Simulation summary

When a Cs2HfCl4Br2(100) slab (C2/m, monoclinic) (12.7-Å-thick slab) is calculated with PBEsol, the ionization energy is 6.1 eV.
We ran HISS on an In2TeMoO8(010) slab (Cmmm, orthorhombic) (10.4-Å-thick slab) and found that its ionization energy is 6.1 eV.
We ran PBEsol on the (100) face of shcherbinaite (divanadium pentoxide) (5.3-Å-thick slab) and found that its ionization energy is 8.3 eV.
When a Ga4Al2AsSb5(100) slab (C2, monoclinic) (12.8-Å-thick slab) is calculated with HSE12s, the ionization energy is 5.1 eV.
When a Cs2Rb2HgBi2(11-20) slab (R-3m, rhombohedral) (6.4-Å-thick slab) is calculated with PBEsol, the ionization energy is 2.2 eV.
We ran r²SCAN on an YBiV2O8(100) slab (I-4m2, tetragonal) (3.6-Å-thick slab) and found that its ionization energy is 7.3 eV.
When the (110) surface of CdSiN2 (I-42d) (13.5 Å film) is calculated with r²SCAN, the ionization energy is 5.7 eV.
When an ordered Cd0.5Hg0.5S(100) slab (Pna21, orthorhombic) (7.2-Å-thick slab) is calculated with r²SCAN, the ionization energy is 6.0 eV.
When a Rb2KAt3(11-20) slab (P-3m1, trigonal) (10.4-Å-thick slab) is calculated with PBEsol, the ionization energy is 5.1 eV.
When a K2MnH6(110) slab (Fm-3m, cubic) (11.4-Å-thick slab) is calculated with LDA, the ionization energy is 5.9 eV.
When a freestanding sheet of ZrP2O6F2 is calculated with PBEsol, the ionization energy is 7.9 eV.
When a RbAlSbH(11-20) slab (R3m, rhombohedral) (17.5-Å-thick slab) is calculated with LDA, the ionization energy is 3.9 eV.
We ran r²SCAN on the (001) surface of ScInZnSe3 (P21/m) (9.7 Å film) and found that its ionization energy is 5.3 eV.
When the (111) face of thorium disulphide (ThS2) (Fm-3m, cubic) (11.4-Å-thick slab) is calculated with PBEsol, the ionization energy is 6.2 eV.
We ran PBEsol+U on a TiRuO3(110) slab (P21/m, monoclinic) (10.8-Å-thick slab) and found that its ionization energy is 4.7 eV.
When the neutral vanadium vacancy in a sheet of VCdI4 (supercell of 36 atoms) is calculated with HSEsol, the ionization energy is 6.4 eV.
When a thin film exposing the (11-20) face of ordered InP0.75As0.25 (≈10-Å-thick layer, film plane {110} in the underlying cubic frame) is calculated with HSEsol, the ionization energy is 5.5 eV.
When a Ca2ZrSnS6(010) slab (P21/c, monoclinic) (10.5-Å-thick slab) is calculated with PBE0@PBE, the ionization energy is 7.0 eV.
We ran rev-vdW-DF2 on a sheet of CdCl2 (R-3m) (5 layers) and found that its ionization energy is 8.1 eV.
When a sheet of CuAsSe2 (Pnma) (2 layers) is calculated with r²SCAN+D3(BJ), the ionization energy is 4.6 eV.
We ran GAM on a K2MnHgCl6(110) slab (P-1, triclinic) (3.6-Å-thick slab) (remark: not the ground state) and found that its ionization energy is 5.3 eV.
When a freestanding sheet of Ca2In2S5 (P-3m1, trigonal) (2L) is calculated with r²SCAN+D3(BJ), the ionization energy is 5.9 eV.
When the (010) surface of Ba5Bi2O2 (C2/m) (5.5 Å film) is calculated with PBEsol+D3, the ionization energy is 1.1 eV.
We ran rev-vdW-DF2 on a thin film exposing the (100) face of Ba2Cu2O3 (≈13-Å-thick layer, indices in the ordered crystal's lattice basis) and found that its ionization energy is 3.7 eV.